{"formula": "CaAl2O4", "sg": "P21/m", "xc": "r²SCAN", "bulk modulus B_0 [GPa]": 156}
{"formula": "Zn₂Ti₅O₁₂", "sg": "C2/m, no. 12", "xc": "r²SCAN", "ρ_calc [g/cm3]": 4.30, "E_hull (compound itself excluded from the hull) [meV/atom]": 23, "cohesive energy [eV per atom]": 6.14}